[ωB97M(2)//PBE0-D3(BJ)] gas-phase reaction SiI3CH2CHCH2 → SiI2CHCHCH2 + HI (remark: the same calculation in ωB97M-V missed its lab check on main-group barriers): activation enthalpy at 298 K (one step) = 298.5 kJ/mol